First-principles data

| compound | method | remark | activation barrier from the separately adsorbed reactants [eV] |
|---|---|---|---|
| surface step CH2C(O)CHC(CH2)O* + O* → CH2C(O)CHC(CH)O* + OH* on the (10-11) face of ruthenium | rev-vdW-DF2 | this method missed its lab check | 1.78 |